Relaxed structures from a DFT study of Ru substituting for Ni at the (111) twin boundary in MnP-type NiSi

They can include metastable forms and reference structures, such as a clean host or a free molecule. Learned potentials proposed many of the starting structures, and made any amorphous part.

A periodic cell (Ni119RuSi120), relaxed in r2SCAN with the first 42 atoms held:
240
Lattice="10.3848 6.2326 0 -7.9396 6.2326 0 0 0 25.4229" pbc="T T T"
Ni 0.103 1.314 0
Ni -0.793 5.013 0
Ni 5.316 5.013 0
Ni -1.729 7.547 0
Ni 4.38 7.547 0
Ni 3.484 11.246 0
Si -4.029 7.242 1.133
Si 2.079 7.241 1.133
Si 8.188 7.241 1.133
Ni 2.18 2.553 1.3
Si -0.035 3.245 1.3
Si -2.482 4.264 1.333
Si 3.626 4.264 1.333
Ni 0.349 8.785 1.3
Ni 6.457 8.785 1.3
Si -1.867 9.478 1.3
Si 4.241 9.478 1.3
Si 1.794 10.497 1.333
Ni -4.705 5.041 1.553
Ni 1.403 5.041 1.553
Ni 7.512 5.041 1.553
Si -6.441 6.582 1.653
Si -0.333 6.581 1.653
Si 5.776 6.581 1.653
Si -6.441 6.582 23.769
Si -0.333 6.581 23.769
Si 5.776 6.581 23.769
Ni -4.705 5.041 23.87
Ni 1.403 5.041 23.87
Ni 7.512 5.041 23.87
Ni 2.18 2.553 24.123
Si -0.035 3.245 24.123
Si -2.482 4.264 24.09
Si 3.626 4.264 24.09
Ni 0.349 8.785 24.123
Ni 6.457 8.785 24.123
Si -1.867 9.478 24.123
Si 4.241 9.478 24.123
Si 1.794 10.497 24.09
Si -4.029 7.242 24.29
Si 2.079 7.241 24.29
Si 8.188 7.241 24.29
Ni -2.554 6.246 2.483
Ni 3.553 6.247 2.486
Ni 9.661 6.247 2.486
Ni -1.699 2.528 2.758
Ni -3.529 8.759 2.757
Ni 2.579 8.76 2.756
Si 2.137 2.175 3.504
Si 0.304 8.409 3.503
Si 6.41 8.409 3.502
Ni 0.424 3.695 3.672
Ni -1.409 9.929 3.674
Ni 4.699 9.93 3.676
Si -4.291 5.481 3.811
Si 1.817 5.479 3.81
Si 7.925 5.479 3.809
Si -1.826 4.499 3.891
Si 4.279 4.498 3.887
Si 2.45 10.731 3.888
Ni -6.523 6.243 4.002
Ni -0.416 6.243 4.004
Ni 5.692 6.242 4.001
Si -0.305 1.537 4.248
Si -2.138 7.767 4.245
Si 3.971 7.769 4.247
Ni -4.395 7.477 4.996
Ni 1.714 7.476 4.991
Ni 7.822 7.477 4.988
Ni -3.543 3.738 5.24
Ni 2.564 3.738 5.244
Ni 0.734 9.971 5.241
Si 0.306 3.434 5.961
Si -1.525 9.66 5.959
Si 4.585 9.668 5.962
Ni -1.407 4.963 6.182
Ni 4.708 4.956 6.172
Ni 2.877 11.197 6.171
Si -6.114 6.731 6.328
Si -0.005 6.721 6.32
Si 6.1 6.725 6.313
Si -3.662 5.729 6.398
Si 2.451 5.726 6.395
Si 8.56 5.73 6.394
Ni -0.431 1.262 6.532
Ni -2.259 7.492 6.53
Ni 3.845 7.493 6.531
Si 2.141 9.028 6.749
Si -2.14 2.79 6.751
Si 3.967 2.785 6.753
Ni 1.706 2.485 7.477
Ni -0.117 8.713 7.463
Ni 5.987 8.715 7.466
Ni -5.382 4.991 7.734
Ni 0.734 4.976 7.728
Ni 6.839 4.976 7.717
Si -1.526 4.688 8.467
Si 4.58 4.68 8.457
Si 2.749 10.922 8.459
Ni -3.241 6.206 8.71
Ni 2.858 6.21 8.704
Ni 8.966 6.215 8.71
Si -0.014 1.73 8.818
Si 4.274 7.942 8.812
Si -1.832 7.964 8.818
Si -5.487 6.985 8.949
Si 0.629 6.975 8.905
Si 6.736 6.971 8.899
Ni -2.259 2.525 9.035
Ni 3.864 2.529 9.027
Ni 2.022 8.761 9.029
Si -3.969 4.039 9.206
Si 2.144 4.04 9.229
Si 0.309 10.276 9.204
Ni 5.983 3.708 9.949
Ni 4.146 9.906 9.933
Ni -0.142 3.705 9.955
Ni -7.262 6.195 10.219
Ni -1.122 6.223 10.226
Ni 4.999 6.195 10.215
Si -3.324 5.825 11.073
Si 2.768 5.912 11.056
Si 8.883 5.879 11.063
Ni 1.037 7.447 11.156
Ni 7.147 7.408 11.153
Ru -5.079 7.423 11.261
Si 0.623 1.986 11.384
Si -1.794 2.973 11.411
Si 4.318 3.042 11.414
Ni -4.006 3.629 11.405
Ni 2.057 3.761 11.439
Si -1.171 8.214 11.374
Si 4.921 8.17 11.368
Si 2.486 9.226 11.404
Ni 0.276 9.917 11.413
Si -5.757 5.147 11.574
Si 6.482 5.22 11.575
Si 0.345 5.255 11.58
Ni -1.051 1.216 12.721
Ni -1.923 4.906 12.714
Ni 4.181 4.948 12.715
Ni -2.829 7.461 12.719
Ni 3.234 7.463 12.716
Ni 2.343 11.14 12.726
Si -5.752 5.231 13.838
Si 0.374 5.211 13.844
Si 6.474 5.223 13.842
Si 0.662 1.956 14.035
Si -1.799 2.986 14.019
Si 4.326 2.997 14.003
Ni -4.021 3.692 13.998
Ni 2.104 3.674 14.021
Si -1.162 8.203 14.042
Si 4.928 8.208 14.043
Si 2.483 9.216 14.024
Ni 0.273 9.918 14.012
Ni -5.054 7.428 14.233
Ni 1.046 7.419 14.261
Ni 7.146 7.425 14.26
Si -3.328 5.882 14.358
Si 2.78 5.883 14.369
Si 8.884 5.886 14.373
Ni -7.216 6.212 15.203
Ni -1.103 6.216 15.197
Ni 5.003 6.22 15.195
Ni -0.131 3.699 15.47
Ni 5.986 3.705 15.47
Ni 4.149 9.939 15.48
Si -3.962 4.054 16.206
Si 2.142 4.053 16.219
Si 0.315 10.285 16.22
Ni -2.248 2.531 16.387
Ni 3.855 2.533 16.37
Ni 2.026 8.764 16.387
Si -5.477 6.984 16.514
Si 0.633 6.98 16.521
Si 6.739 6.981 16.521
Si 0.001 1.729 16.6
Si -1.832 7.965 16.6
Si 4.274 7.962 16.602
Ni -3.244 6.22 16.709
Ni 2.864 6.218 16.716
Ni 8.971 6.219 16.717
Si -1.523 4.693 16.959
Si 4.589 4.693 16.956
Si 2.754 10.926 16.966
Ni -5.373 4.986 17.699
Ni 0.732 4.984 17.704
Ni 6.843 4.984 17.705
Ni 5.991 8.725 17.949
Ni 1.715 2.489 17.956
Ni -0.116 8.72 17.956
Si -2.136 2.794 18.673
Si 3.973 2.795 18.662
Si 2.143 9.028 18.673
Ni -0.428 1.265 18.887
Ni -2.26 7.497 18.885
Ni 3.849 7.497 18.888
Si -3.653 5.732 19.027
Si 2.455 5.732 19.029
Si 8.564 5.732 19.031
Si -6.112 6.73 19.104
Si -0.005 6.73 19.108
Si 6.104 6.734 19.105
Ni -1.399 4.965 19.247
Ni 4.71 4.964 19.246
Ni 2.88 11.197 19.251
Si 0.309 3.435 19.465
Si -1.523 9.666 19.464
Si 4.588 9.668 19.463
Ni -3.541 3.741 20.181
Ni 2.57 3.74 20.178
Ni 0.736 9.973 20.181
Ni -4.39 7.48 20.428
Ni 1.717 7.479 20.433
Ni 7.826 7.479 20.434
Si -0.303 1.537 21.175
Si -2.135 7.769 21.174
Si 3.973 7.77 21.175
Ni -6.52 6.244 21.421
Ni -0.412 6.243 21.421
Ni 5.696 6.244 21.419
Si -1.823 4.499 21.534
Si 4.284 4.5 21.534
Si 2.453 10.732 21.535
Si -4.289 5.482 21.612
Si 1.82 5.48 21.613
Si 7.927 5.48 21.614
Ni 0.427 3.696 21.752
Ni -1.406 9.929 21.75
Ni 4.703 9.929 21.751
Si 2.139 2.177 21.919
Si 0.306 8.41 21.92
Si 6.414 8.41 21.92
Ni -1.697 2.527 22.666
Ni -3.528 8.76 22.665
Ni 2.58 8.76 22.666
Ni -2.554 6.247 22.937
Ni 3.554 6.247 22.936
Ni 9.662 6.247 22.936

A periodic cell (Ni119RuSi120), relaxed in r2SCAN with the first 42 atoms held:
240
Lattice="10.3848 6.2326 0 -7.9396 6.2326 0 0 0 25.4229" pbc="T T T"
Ni 0.103 1.314 0
Ni -0.793 5.013 0
Ni 5.316 5.013 0
Ni -1.729 7.547 0
Ni 4.38 7.547 0
Ni 3.484 11.246 0
Si -4.029 7.242 1.133
Si 2.079 7.241 1.133
Si 8.188 7.241 1.133
Ni 2.18 2.553 1.3
Si -0.035 3.245 1.3
Si -2.482 4.264 1.333
Si 3.626 4.264 1.333
Ni 0.349 8.785 1.3
Ni 6.457 8.785 1.3
Si -1.867 9.478 1.3
Si 4.241 9.478 1.3
Si 1.794 10.497 1.333
Ni -4.705 5.041 1.553
Ni 1.403 5.041 1.553
Ni 7.512 5.041 1.553
Si -6.441 6.582 1.653
Si -0.333 6.581 1.653
Si 5.776 6.581 1.653
Si -6.441 6.582 23.769
Si -0.333 6.581 23.769
Si 5.776 6.581 23.769
Ni -4.705 5.041 23.87
Ni 1.403 5.041 23.87
Ni 7.512 5.041 23.87
Ni 2.18 2.553 24.123
Si -0.035 3.245 24.123
Si -2.482 4.264 24.09
Si 3.626 4.264 24.09
Ni 0.349 8.785 24.123
Ni 6.457 8.785 24.123
Si -1.867 9.478 24.123
Si 4.241 9.478 24.123
Si 1.794 10.497 24.09
Si -4.029 7.242 24.29
Si 2.079 7.241 24.29
Si 8.188 7.241 24.29
Ni -2.554 6.247 2.485
Ni 3.554 6.247 2.484
Ni 9.662 6.248 2.485
Ni -1.697 2.527 2.756
Ni -3.529 8.76 2.755
Ni 2.579 8.759 2.756
Si 2.136 2.176 3.501
Si 0.306 8.409 3.502
Si 6.413 8.409 3.501
Ni 0.425 3.697 3.671
Ni -1.406 9.929 3.667
Ni 4.701 9.927 3.669
Si -4.29 5.479 3.808
Si 1.818 5.481 3.809
Si 7.926 5.481 3.806
Si -1.825 4.498 3.889
Si 4.283 4.499 3.883
Si 2.451 10.731 3.885
Ni -6.522 6.243 3.999
Ni -0.414 6.242 4.003
Ni 5.694 6.243 3.998
Si -0.303 1.537 4.247
Si -2.135 7.769 4.242
Si 3.97 7.766 4.247
Ni -4.39 7.48 4.987
Ni 1.713 7.478 4.994
Ni 7.827 7.481 4.985
Ni -3.541 3.739 5.24
Ni 2.568 3.738 5.237
Ni 0.735 9.973 5.24
Si 0.308 3.436 5.956
Si -1.525 9.663 5.951
Si 4.584 9.662 5.953
Ni -1.402 4.963 6.182
Ni 4.708 4.962 6.165
Ni 2.878 11.195 6.167
Si -6.113 6.728 6.312
Si -0.005 6.725 6.32
Si 6.104 6.727 6.308
Si -3.656 5.732 6.384
Si 2.453 5.726 6.394
Si 8.565 5.734 6.386
Ni -0.428 1.266 6.534
Ni -2.258 7.495 6.528
Ni 3.845 7.493 6.534
Si 2.142 9.028 6.748
Si -2.136 2.794 6.751
Si 3.973 2.793 6.75
Ni 1.716 2.488 7.46
Ni -0.117 8.716 7.458
Ni 5.99 8.715 7.461
Ni -5.374 4.975 7.708
Ni 0.727 4.98 7.721
Ni 6.844 4.98 7.703
Si 4.581 4.692 8.447
Si -1.512 4.699 8.482
Si 2.76 10.92 8.455
Ni -3.243 6.211 8.691
Ni 2.853 6.213 8.713
Ni 8.98 6.22 8.696
Si 0.004 1.731 8.82
Si 4.276 7.947 8.816
Si -1.842 7.968 8.809
Si -5.473 6.977 8.883
Si 0.612 6.976 8.913
Si 6.744 6.971 8.891
Ni -2.248 2.522 9.034
Ni 3.85 2.539 9.041
Ni 2.026 8.759 9.028
Si -3.961 4.039 9.194
Si 2.134 4.049 9.204
Si 0.322 10.289 9.191
Ni 5.992 3.717 9.921
Ni 4.153 9.918 9.937
Ni -0.132 3.693 9.968
Ni -7.203 6.209 10.211
Ni 5.012 6.199 10.209
Ni -1.132 6.235 10.271
Si -3.356 5.8 11.015
Si 8.903 5.881 11.041
Si 2.793 5.871 11.058
Ni -5.075 7.384 11.126
Ni 1.073 7.419 11.143
Ni 7.15 7.393 11.152
Si -1.111 8.248 11.35
Si 0.667 1.951 11.385
Si -1.791 2.936 11.408
Si 4.333 2.982 11.409
Ni -4.015 3.631 11.394
Ni 2.116 3.663 11.401
Si 4.925 8.165 11.373
Si 2.506 9.215 11.407
Ni 0.312 9.927 11.4
Si -5.752 5.188 11.576
Si 0.38 5.217 11.58
Si 6.48 5.199 11.576
Ni -1.024 1.186 12.712
Ni -1.926 4.812 12.711
Ni 4.183 4.933 12.71
Ru -2.791 7.388 12.711
Ni 3.236 7.446 12.711
Ni 2.36 11.146 12.71
Si -5.752 5.187 13.846
Si 0.38 5.216 13.843
Si 6.479 5.198 13.846
Si 0.668 1.951 14.037
Si -1.791 2.937 14.014
Si 4.333 2.982 14.012
Ni -4.016 3.63 14.029
Ni 2.117 3.662 14.022
Si 4.926 8.164 14.05
Si 2.506 9.215 14.015
Ni 0.312 9.926 14.022
Si -1.11 8.245 14.072
Ni -5.073 7.383 14.296
Ni 1.074 7.418 14.28
Ni 7.151 7.393 14.271
Si -3.355 5.799 14.407
Si 2.794 5.87 14.364
Si 8.904 5.88 14.381
Ni -7.202 6.208 15.212
Ni -1.131 6.233 15.154
Ni 5.013 6.198 15.215
Ni -0.131 3.692 15.455
Ni 5.993 3.717 15.501
Ni 4.154 9.917 15.485
Si -3.961 4.039 16.229
Si 2.135 4.048 16.219
Si 0.323 10.288 16.231
Ni -2.248 2.522 16.387
Ni 3.85 2.539 16.379
Ni 2.026 8.759 16.393
Si -5.473 6.977 16.54
Si 0.612 6.976 16.51
Si 6.745 6.971 16.532
Si 0.004 1.73 16.604
Si 4.276 7.947 16.608
Si -1.843 7.967 16.614
Ni -3.244 6.21 16.732
Ni 2.853 6.212 16.71
Ni 8.979 6.219 16.726
Si -1.512 4.698 16.941
Si 4.582 4.691 16.976
Si 2.761 10.919 16.967
Ni -5.373 4.975 17.715
Ni 0.728 4.98 17.702
Ni 6.845 4.98 17.72
Ni 1.716 2.487 17.963
Ni -0.117 8.716 17.965
Ni 5.991 8.714 17.962
Si -2.135 2.794 18.672
Si 3.973 2.792 18.672
Si 2.143 9.027 18.674
Ni -0.428 1.266 18.89
Ni -2.258 7.495 18.896
Ni 3.845 7.492 18.889
Si -3.655 5.731 19.038
Si 2.454 5.725 19.028
Si 8.566 5.734 19.037
Si -6.113 6.728 19.111
Si -0.005 6.724 19.104
Si 6.105 6.726 19.115
Ni -1.401 4.963 19.241
Ni 4.709 4.962 19.258
Ni 2.879 11.195 19.255
Si 0.308 3.435 19.468
Si -1.525 9.662 19.472
Si 4.585 9.662 19.471
Ni -3.54 3.739 20.183
Ni 2.569 3.738 20.186
Ni 0.735 9.973 20.182
Ni -4.39 7.479 20.436
Ni 1.713 7.477 20.428
Ni 7.827 7.48 20.438
Si -0.303 1.538 21.177
Si -2.135 7.769 21.181
Si 3.97 7.766 21.177
Ni -6.52 6.242 21.424
Ni -0.413 6.242 21.42
Ni 5.695 6.243 21.424
Si -1.824 4.498 21.533
Si 4.284 4.499 21.539
Si 2.452 10.731 21.537
Si -4.289 5.479 21.616
Si 1.819 5.48 21.614
Si 7.927 5.48 21.616
Ni 0.426 3.696 21.754
Ni -1.405 9.928 21.758
Ni 4.702 9.926 21.755
Si 2.137 2.176 21.922
Si 0.307 8.408 21.921
Si 6.414 8.409 21.922
Ni -1.697 2.527 22.667
Ni -3.53 8.76 22.668
Ni 2.579 8.759 22.668
Ni -2.554 6.246 22.937
Ni 3.554 6.247 22.939
Ni 9.662 6.247 22.937

A periodic cell (Ni119RuSi120), relaxed in r2SCAN with the first 42 atoms held:
240
Lattice="10.3848 6.2326 0 -7.9396 6.2326 0 0 0 25.4229" pbc="T T T"
Ni 0.103 1.314 0
Ni -0.793 5.013 0
Ni 5.316 5.013 0
Ni -1.729 7.547 0
Ni 4.38 7.547 0
Ni 3.484 11.246 0
Si -4.029 7.242 1.133
Si 2.079 7.241 1.133
Si 8.188 7.241 1.133
Ni 2.18 2.553 1.3
Si -0.035 3.245 1.3
Si -2.482 4.264 1.333
Si 3.626 4.264 1.333
Ni 0.349 8.785 1.3
Ni 6.457 8.785 1.3
Si -1.867 9.478 1.3
Si 4.241 9.478 1.3
Si 1.794 10.497 1.333
Ni -4.705 5.041 1.553
Ni 1.403 5.041 1.553
Ni 7.512 5.041 1.553
Si -6.441 6.582 1.653
Si -0.333 6.581 1.653
Si 5.776 6.581 1.653
Si -6.441 6.582 23.769
Si -0.333 6.581 23.769
Si 5.776 6.581 23.769
Ni -4.705 5.041 23.87
Ni 1.403 5.041 23.87
Ni 7.512 5.041 23.87
Ni 2.18 2.553 24.123
Si -0.035 3.245 24.123
Si -2.482 4.264 24.09
Si 3.626 4.264 24.09
Ni 0.349 8.785 24.123
Ni 6.457 8.785 24.123
Si -1.867 9.478 24.123
Si 4.241 9.478 24.123
Si 1.794 10.497 24.09
Si -4.029 7.242 24.29
Si 2.079 7.241 24.29
Si 8.188 7.241 24.29
Ni -2.555 6.246 2.486
Ni 3.554 6.245 2.483
Ni 9.661 6.246 2.485
Ni -1.697 2.526 2.756
Ni -3.528 8.758 2.758
Ni 2.58 8.758 2.755
Si 2.14 2.173 3.505
Si 0.304 8.406 3.501
Si 6.415 8.406 3.502
Ni 0.427 3.692 3.669
Ni -1.408 9.925 3.674
Ni 4.705 9.926 3.669
Si -4.289 5.48 3.811
Si 1.821 5.475 3.808
Si 7.926 5.477 3.807
Si -1.824 4.496 3.889
Si 4.282 4.497 3.887
Si 2.451 10.728 3.884
Ni -6.521 6.239 3.999
Ni -0.412 6.239 3.998
Ni 5.696 6.239 4
Si -0.303 1.534 4.243
Si -2.136 7.764 4.248
Si 3.973 7.765 4.243
Ni -4.391 7.477 4.998
Ni 1.718 7.476 4.984
Ni 7.826 7.475 4.989
Ni -3.54 3.738 5.241
Ni 2.571 3.735 5.245
Ni 0.733 9.966 5.238
Si 0.31 3.43 5.956
Si -1.526 9.655 5.959
Si 4.587 9.658 5.952
Ni -1.399 4.959 6.175
Ni 4.712 4.956 6.172
Ni 2.881 11.187 6.163
Si -6.114 6.721 6.314
Si -0.005 6.726 6.313
Si 6.105 6.721 6.313
Si -3.652 5.727 6.398
Si 2.455 5.729 6.385
Si 8.564 5.723 6.387
Ni -0.429 1.255 6.526
Ni -2.259 7.49 6.535
Ni 3.849 7.492 6.529
Si 2.137 9.017 6.744
Si -2.132 2.79 6.75
Si 3.969 2.787 6.775
Ni 1.713 2.478 7.462
Ni -0.123 8.712 7.471
Ni 5.995 8.713 7.458
Ni -5.372 4.971 7.717
Ni 0.735 4.978 7.715
Ni 6.844 4.973 7.714
Si 2.752 10.905 8.443
Si -1.516 4.682 8.469
Si 4.586 4.689 8.457
Ni -3.243 6.201 8.717
Ni 2.863 6.22 8.699
Ni 8.969 6.204 8.698
Si -0.002 1.708 8.804
Si 4.284 7.949 8.808
Si -1.85 7.955 8.817
Si -5.475 6.968 8.901
Si 0.632 6.971 8.902
Si 6.744 6.972 8.895
Ni -2.242 2.517 9.038
Ni 2.027 8.755 9.026
Ni 3.831 2.544 9.076
Si -3.96 4.031 9.206
Si 2.133 4.061 9.208
Si 0.319 10.275 9.204
Ni 5.996 3.698 9.937
Ni 4.148 9.912 9.937
Ni -0.136 3.678 9.956
Ni -7.214 6.171 10.197
Ni -1.103 6.214 10.226
Ni 5.004 6.204 10.209
Si -3.308 5.831 11.066
Si 2.781 5.908 11.064
Si 8.887 5.877 11.052
Ni -5.028 7.329 11.146
Ni 1.043 7.439 11.155
Ni 7.148 7.407 11.154
Si 0.624 1.883 11.352
Si 4.391 2.941 11.417
Si -1.798 2.973 11.417
Ni -4.006 3.636 11.408
Si -1.163 8.201 11.375
Si 4.921 8.177 11.368
Si 2.491 9.223 11.403
Ni 0.279 9.914 11.411
Ru 2.131 3.624 11.48
Si -5.731 5.181 11.564
Si 0.358 5.244 11.588
Si 6.477 5.211 11.57
Ni -1.051 1.204 12.72
Ni -1.905 4.908 12.73
Ni -2.835 7.427 12.721
Ni 3.238 7.461 12.717
Ni 2.352 11.152 12.709
Ni 4.217 4.934 12.754
Si -5.74 5.219 13.834
Si 6.486 5.218 13.839
Si 0.392 5.194 13.863
Si 0.665 1.991 14.013
Si -1.782 2.976 14.021
Si 4.327 2.983 14.006
Ni -4.001 3.679 14.009
Si 4.933 8.206 14.042
Si 2.489 9.223 14.015
Ni 0.276 9.906 14.011
Ni 2.134 3.675 14.139
Si -1.162 8.196 14.057
Ni -5.068 7.423 14.245
Ni 1.054 7.412 14.258
Ni 7.152 7.419 14.267
Si -3.329 5.878 14.369
Si 2.792 5.886 14.387
Si 8.888 5.874 14.369
Ni -7.212 6.228 15.182
Ni -1.102 6.212 15.198
Ni 5.007 6.215 15.19
Ni -0.133 3.702 15.49
Ni 5.985 3.703 15.474
Ni 4.15 9.941 15.471
Si -3.966 4.054 16.215
Si 0.317 10.289 16.215
Si 2.144 4.075 16.289
Ni -2.253 2.535 16.386
Ni 3.842 2.549 16.369
Ni 2.024 8.767 16.383
Si -5.48 6.988 16.512
Si 0.628 6.982 16.519
Si 6.74 6.981 16.522
Si 0.003 1.73 16.602
Si -1.848 7.963 16.601
Si 4.279 7.968 16.6
Ni -3.253 6.221 16.713
Ni 2.864 6.238 16.736
Ni 8.973 6.222 16.711
Si -1.529 4.699 16.965
Si 4.592 4.705 16.966
Si 2.756 10.933 16.956
Ni -5.378 4.986 17.702
Ni 0.72 4.995 17.732
Ni 6.843 4.984 17.706
Ni -0.125 8.725 17.947
Ni 1.71 2.486 17.975
Ni 5.994 8.722 17.954
Si -2.135 2.798 18.673
Si 3.97 2.8 18.663
Si 2.138 9.029 18.669
Ni -0.431 1.267 18.888
Ni -2.263 7.5 18.888
Ni 3.849 7.504 18.888
Si -3.657 5.734 19.028
Si 2.455 5.74 19.043
Si 8.564 5.735 19.029
Si -6.116 6.727 19.11
Si -0.01 6.743 19.115
Si 6.104 6.732 19.108
Ni 2.877 11.197 19.248
Ni -1.402 4.969 19.254
Ni 4.711 4.967 19.255
Si 0.302 3.435 19.477
Si -1.526 9.667 19.464
Si 4.587 9.67 19.465
Ni -3.541 3.743 20.181
Ni 2.568 3.744 20.185
Ni 0.733 9.976 20.177
Ni -4.394 7.483 20.427
Ni 1.717 7.486 20.438
Ni 7.825 7.481 20.433
Si -0.305 1.536 21.177
Si -2.137 7.77 21.175
Si 3.974 7.772 21.175
Ni -6.521 6.243 21.423
Ni -0.415 6.245 21.423
Ni 5.696 6.245 21.422
Si -1.825 4.5 21.537
Si 4.284 4.502 21.538
Si 2.452 10.731 21.532
Si -4.29 5.484 21.613
Si 1.817 5.484 21.617
Si 7.926 5.482 21.614
Ni 0.426 3.696 21.758
Ni -1.407 9.93 21.75
Ni 4.703 9.93 21.753
Si 2.137 2.176 21.92
Si 0.304 8.413 21.921
Si 6.414 8.411 21.92
Ni -1.698 2.527 22.668
Ni -3.53 8.761 22.665
Ni 2.58 8.761 22.667
Ni -2.555 6.248 22.937
Ni 3.555 6.249 22.938
Ni 9.662 6.246 22.936
